With r2SCAN with HSE06 band edges, we obtain for the O_i defect in SmRbO2 in R-3m (remark: 4f levels left out) a transition level ε(0/+1) measured from the VBM of 0.72 eV, a transition level ε(0/+1) measured down from the CBM of 4.21 eV, a transition level ε(-2/0) measured from the VBM of 3.18 eV and a transition level ε(-2/0) measured down from the CBM of 1.75 eV.
With r2SCAN with HSE06 band edges, we obtain for interstitial H in Cu2CdGeSe4 in Pmn21 (in the growth that favours it most) a formation energy for E_F in the middle of the band gap of 1.55 eV.